DFT results

P-4m2 CdZnTe2(100) [zincblende (110)] on P-4m2 HgCdTe2(100) [zincblende (110)], fit 3
functional: r2SCAN+rVV10 with HSE06 band edges
remark: not checked against measurements
valence offset (film less substrate): -0.14 eV
conduction offset (film less substrate): 0.96 eV

R-3m RbLuSe2(10-14) on F-43m InP(110)
functional: r2SCAN+rVV10 with HSE06 band edges
valence offset (film less substrate): -0.09 eV
conduction offset (film less substrate): 1.18 eV